## ScAl₇N₈ (Cm), substitutional sulfur on the nitrogen site (S_N), ordered alloy, Wyckoff position 2a, coordinated by 4 Al at an average distance of 1.94 Å
r2SCAN with HSE06 band edges + a polaron self-interaction correction results
remark: this method missed its lab check on levels
zero phonon line (hole capture at charge 0): 4.90 eV
relaxation energy (hole capture at charge 0): 0.73 eV
mean phonon energy (hole capture at charge 0): 77 meV
lower bound on the Huang Rhys factor (hole capture at charge 0): 9.4
classical barrier to nonradiative capture (hole capture at charge 0): 6.02 eV
emission width at 300 K (hole capture at charge 0): 0.58 eV

## β-Si3N4(0001) with 6.0 NH2 and 6.0 NH per nm², band of the symmetric N-H stretch of weakly hydrogen-bonded NH2 bonded to Si (one mode per cell) at the reacting site after the step N-H* + SiMe2(NMe2)2 → N-SiMe(NMe2)2* + CH4, 1.5 nm² cell
r2SCAN+rVV10 results
remark: such values missed their lab check in r2SCAN+rVV10; the product may have lower forms
harmonic wavenumber: 3467 cm-1
harmonic wavenumber with D in place of H: 2506 cm-1

## amorphous In-Ga-Zn oxide (In:Ga:Zn = 1:1:4), Ga atom (bonded to 4 O; 3.00 Å from the defect) at an O vacancy holding one H (charge +1; as H on metal; the missing O was bonded to 1 In and 2 Zn; nearest metals Zn at 1.8 Å, In at 2.0 Å, Zn at 3.0 Å, Zn at 3.1 Å and Ga at 3.1 Å)
LAK on r2SCAN geometries results
remark: such values missed their lab check; a learned potential made the glass
quadrupole coupling C_Q of ⁷¹Ga: 21.8 MHz

## 4H-SiC (P63mc), Fe on Si's site, 4H polytype, charge -2, spin 2, on the hexagonal site of Si, about Cs symmetry, nucleus: Si with 4 C at 1.82 to 1.91 Å, 3.07 Å from the atom with the most spin, mean of 2 alike, the lower in isotropic coupling's size of 2 such
r2SCAN on HSE06 geometries results
remark: sensitive to the k-mesh
net spin on the atom (in its Voronoi cell): 0.016 electrons

## gas-phase dissociative electron attachment e⁻ + YCl2(NHMe) → YCl(NHMe) + Cl⁻
r2SCAN-D4//ωB97X-D3(BJ) results
remark: not checked against measurements
thermochemical threshold energy at 0 K: 1.83 eV

## CN adsorbed on α-cristobalite SiO2(101) with 4.9 single silanols per nm², coverage 0.61 per nm², intact
rev-vdW-DF2//r2SCAN+rVV10 results
remark: the same calculation in r2SCAN+rVV10 missed its lab check; at best metastable, as a reacted form is lower in r2SCAN+rVV10
adsorption energy (negative if bound): -0.61 eV

## EI fragmentation pathway TeS + e⁻ → Te⁺ + S + 2e⁻ (gas phase)
r2SCAN-D4//ωB97X-D3(BJ) results
remark: not checked against measurements
thermochemical threshold energy at 0 K: 12.55 eV

## exchange reaction Si(CH₃)₄(g) + Zn(C₂H₅)₂(g) → Si(CH₂CH₃)(CH₃)₃(g) + Zn(C₂H₅)(CH₃)(g)
ωB97X-D3(BJ) results
Si-C distance (reacting bond in the first reactant): 1.88 Å
Si-C Mayer bond order (reacting bond in the first reactant): 1.12
Hirshfeld charge on the Si in the first reactant: 0.39 e
Zn-C distance (reacting bond in the second reactant): 1.96 Å
Zn-C Mayer bond order (reacting bond in the second reactant): 0.97
Hirshfeld charge on the Zn in the second reactant: 0.48 e

## a free-standing (-101) film of 8 cation layers cut from monoclinic (P21/c) ZrO2, at +1.5% biaxial strain, bare
HSE06 on r2SCAN+rVV10 geometries results
remark: this method missed its lab check; the k-mesh can miss a band edge
ionisation energy (from the bulk band edge, mean of both faces): 7.26 eV

## homogeneous gas-phase protolytic reaction between RhCl₃ and HCOOH producing Rh(HCOO)Cl₂ and HCl
CCSD(T)//ωB97X-D3(BJ) results
remark: the same calculation in ωB97M-V missed its lab check on activation energies; a ground state's spin is unsure; its basis overbinds saddles with such heavy atoms, so the barrier is probably too low
activation enthalpy at 298 K (from separated reactants, singlet path): -19.5 kJ/mol

## gas-phase reaction ZnCl(StBu) → ZnCl(SH) + Me2C=CH2
CCSD(T)//PBE0-D3(BJ) results
remark: not checked against measurements
activation enthalpy at 298 K (one step): 233.6 kJ/mol

## HF adsorbed on GaN(0001), with three F for every four top Ga atoms, coverage 0.95 per nm², intact
r2SCAN+rVV10 results
remark: not checked against measurements; partly dissociated, with a bond stretched by over 18%; the slab has an unscreened polarization field; a bond of the surface opens
adsorption energy (negative if bound): -1.31 eV

## indium gallium oxide (amorphous, 1 In per 2 Ga), In atom (neighbours O at 2.03, 2.06, 2.10 and 2.16 Å; nearest metal Ga at 3.19 Å; 4.99 Å from the defect) at an O vacancy (charge +1; the missing O was bonded to 1 In and 2 Ga; nearest metals In at 1.9 Å, Ga at 1.9 Å, Ga at 2.3 Å, Ga at 3.1 Å and Ga at 3.7 Å)
r2SCAN results
remark: a learned potential made the glass; this form is never the stable one in HSE06
net s spin on the atom (in its PAW sphere): 0.004 electrons
net p spin on the atom (in its PAW sphere): 0.003 electrons
net d spin on the atom (in its PAW sphere): 0.001 electrons

## bare Mo(110), surface Mo atom (bonded to 10 Mo, and to O and Cl of the adsorbate; 0.2 Å above the adsorbate-free surface's top heavy atom) beside intact adsorbed MoO2Cl2, coverage 0.89 per nm²
r2SCAN ΔSCF on r2SCAN+rVV10 geometries results
remark: its lab check passed, but had no case like this; partly dissociated, with a bond stretched by over 18%; at best metastable, as a reacted form is lower
core-level Mo 3d5/2 binding energy (from the Fermi level, calibrated to one measured line): 228.10 eV
core-level Mo 3d5/2 binding-energy shift (relative to the substrate's own line): 0.20 eV
initial-state part of the Mo 3d5/2 shift (relative to the substrate's own line): 0.38 eV
final-state (screening) part of the Mo 3d5/2 shift (relative to the substrate's own line): -0.18 eV

## bond-breaking step that turns adsorbed AlH(CH₃)F into adsorbed AlH(CH₃) plus fluorine adatom on Al/Rh-terminated RhAl(110)
optB88-vdW//rev-vdW-DF2 results
remark: the same calculation in rev-vdW-DF2 missed its lab check; the saddle has no imaginary mode on a rigid slab
activation barrier from the adsorbed reactant: 1.01 eV
energy of the transition state relative to the gas-phase reactant: -1.65 eV

## gaseous SnCl(PMe3), name: chloro(trimethylphosphine)tin
ωB97M-V//ωB97X-D3(BJ) results
remark: not checked against measurements
adiabatic ionization energy: 5.92 eV

## substitutional Mg on the Mo site in freestanding 2H-MoTe₂ monolayer
rev-vdW-DF2 results
remark: such values missed their lab check
transition level above valence band (+1/0): -0.09 eV
transition level below conduction band (+1/0): 1.19 eV
transition level relative to the vacuum level (+1/0): -5.17 eV
transition level above valence band (0/-1): 0.48 eV
transition level below conduction band (0/-1): 0.62 eV
transition level relative to the vacuum level (0/-1): -4.60 eV

## ZB GaAs, substitutional antimony on the gallium site (Sb_Ga), charge state +1, 1 unpaired electron, free-carrier scattering neglected, defect concentration 1 × 10²⁰ cm⁻³, T = 300 K, RTA
PBEsol (partly with r2SCAN force constants) + T-matrix and Boltzmann transport results
remark: the same calculation in r2SCAN missed its lab check on dopants that give free carriers; the defect's scattering is probably a little low; leaves out scattering by the defect's spin or reorientation; from a small supercell, whose images affect the defect strongly
phonon frequency (below which 50% of the heat is carried): 1.8 THz
phonon mean free path (below which 50% of the heat is carried): 90 nm

## SiF₂(OH)(CH₃) + H₂O reaction yielding CH₄ + SiF₂(OH)₂ in water, purely implicit solvation in pure water, undissociated molecules at 1 M
r2SCAN-D4/SMD//B3LYP-D4 results
remark: checked against only a few measurements
Gibbs energy of reaction at 25 °C: -93.2 kJ/mol

## amorphous phase of InGaZnO₄ (270 K/ps quench), Zn atom (neighbours O at 1.90, 1.97 and 2.10 Å; H at 1.62 Å; nearest metal Zn at 2.83 Å; 1.62 Å from the defect) at an O vacancy holding two H (charge 0; as two H on metals; the missing O was bonded to 3 Zn; nearest metals Zn at 1.6 Å, Zn at 2.1 Å, Zn at 2.3 Å, Zn at 3.1 Å and In at 3.7 Å)
LAK ΔSCF on r2SCAN geometries results
remark: not checked against measurements; a learned potential made the glass
core-level Zn 2p binding-energy shift (relative to its element's mean in the defect-free film): 0.05 eV

## gas-phase reaction GaCl2(OiPr) → GaCl(OiPr) + Cl
PBE0-D3(BJ) results
Ga-Cl distance to the leaving ligand in the reactant: 2.118 Å
total Wiberg-Mayer bond order to the leaving ligand: 0.96
relaxed force constant of the bond that breaks: 251 N/m
Bader charge on the leaving ligand in the reactant: -0.57 e
electronic dissociation energy to unrelaxed fragments: 415 kJ/mol

## MoSi₂ (I4/mmm), Al replacing Si at a stacking fault with (110) fault plane, R = 1/4[11̄1]
r2SCAN results
remark: not checked against measurements
segregation energy (on the site nearest the fault plane, negative if bound): -0.121 eV

## bare Ru(0001) surface, reaction Hf(NO3)4 → HfN4O12* (with its ring open) at a full inhibitor layer of bis(dimethylamino)dimethylsilane (bound by SiMe2(NMe2)2 → SiC6H17N2* + ½ H2; 1.9 per nm²), 1.57 nm² surface unit cell, gas-phase pressure of 10 Pa
transition-state theory on r2SCAN+rVV10 results
remark: not checked against measurements; the inhibitors move aside, over an unknown barrier; with estimated vibrations
Arrhenius activation energy of the reaction from the adsorbed state (250 °C): 0.31 eV
log10 of the prefactor of the reaction from the adsorbed state in s⁻¹ (250 °C): 13.1
log10 of the rate constant of the reaction from the adsorbed state in s⁻¹ (250 °C): 10.1
log10 of the reverse rate constant in s⁻¹ (250 °C): -1.3
log10 of the reaction probability per collision (250 °C): 0.0

## glassy Ga₂O₃, Ga atom (with a share of the trapped electrons; neighbours O at 1.84, 1.94 and 1.95 Å; nearest metal Ga at 2.49 Å; 1.6 Å from the defect) at an O vacancy (charge 0; the missing O was bonded to 3 Ga; nearest metals Ga at 1.6 Å, Ga at 1.6 Å, Ga at 1.9 Å, Ga at 3.4 Å and Ga at 3.5 Å)
r2SCAN results
remark: not checked against measurements; a learned potential made the glass; with the core hole its sign may differ
initial-state Ga 1s binding-energy shift (relative to its element's mean in the defect-free film): 0.57 eV
initial-state Ga 1s binding-energy shift (relative to the same atom without the defect): 0.20 eV

## reaction C2H4* → 2 CH2* on Mo/N-terminated β-Mo2N(001)
r2SCAN+rVV10//rev-vdW-DF2 results
remark: not checked against measurements
reaction energy (each species adsorbed separately): 0.05 eV

## clean C54-TiSi₂(001), O atom (bonded to C, and to Si and Ti of the surface) of intact adsorbed CoCp(CO)2, at a coverage of 0.64/nm²
r2SCAN on r2SCAN+rVV10 geometries results
remark: the thin slab distorts; the surface is metastable, as it has a lower form; at best metastable, as a reacted form is lower; a bond of the surface opens
Bader charge of O (ground state): -1.30 e
Bader charge of O (with the core hole, counting its charge): -0.83 e
adsorbate's gain of Bader electrons with the core hole (which overstates the charge transfer): 0.67

## complexation of aqueous WO₂(OH)₂(H₂O)₂ by C₆H₆O₂ to form WO(C₆H₄O₂)(OH)₂(H₂O) plus 2 H₂O, ligand, in any protonation state: catecholate
r2SCAN-D4/SMD//B3LYP-D4 with 12 explicit outer waters results
remark: not checked against measurements, and ωB97M-V/SMD's mean absolute error on binding constants is 1.8 log units
log10 of the equilibrium constant at 25 °C: 4.9

## amorphous phosphosilicate with a 1:8 phosphorus-to-silicon atom ratio (represented by Si₃₂P₄O₇₄), reaction Si-O + HCl → Si-Cl + H-O of one molecule with one Si-O bond, at a typical Si–O–Si linkage of 156°, breaking bond 1.63 Å, target Si bonded to 4 O, leaving O to 2 Si
PBE0-D3(BJ) on r2SCAN+rVV10 geometries results
remark: the same calculation in r2SCAN+rVV10 missed its lab check on reaction energies; the glass is a bond-switching model
reaction energy (from the free gas and the empty glass, negative if favourable): 0.59 eV

## ZrNiSb (Pnma), crystal structure from r2SCAN, cell edges b, a, c in order of increasing length
PBEsol + Boltzmann transport with a constant mean free path results
remark: not checked against measurements
transverse orbital magnetoresistance Δρ/ρ (averaged over three axes, with field times mean free path at 100 T nm): 1.5 %
transverse orbital magnetoresistance Δρ/ρ (averaged over three axes, with field times mean free path at 1000 T nm): 43 %
longitudinal orbital magnetoresistance Δρ/ρ (averaged over three axes, with field times mean free path at 100 T nm): 0.87 %
longitudinal orbital magnetoresistance Δρ/ρ (averaged over three axes, with field times mean free path at 1000 T nm): 23 %

## gas-phase dissociation GeMe2(SiH3) → GeMe2 + SiH3
r2SCAN-D4//ωB97X-D3(BJ) results
remark: not checked against measurements; a structure keeps a stray imaginary mode
bond dissociation energy at 0 K: 1.99 eV

## gaseous SbHCl2, name: dichlorohydridoantimony
ωB97M-V//ωB97X-D3(BJ) results
Cl 3p share of the orbital emptied by vertical ionization: 39 %
Sb 5p share of the orbital emptied by vertical ionization: 32 %
Sb 5s share of the orbital emptied by vertical ionization: 15 %
H 1s share of the orbital emptied by vertical ionization: 12 %
root-mean-square radius of the orbital emptied by vertical ionization: 2.0 Å

## H₃PO₄-assisted hydrolysis of the B–N bond in the SiBN cluster model B(OH)₂-NHSiH₃ in aqueous solution, extra explicit waters: 3, etchant: 1 M, mechanism: associative, path: alternative to the lowest found
ωB97M-V/C-PCM//B3LYP-D4 results
remark: this method missed its lab check
Gibbs energy barrier at 25 °C (largest rise from the reactants or any minimum reached first): 66.0 kJ/mol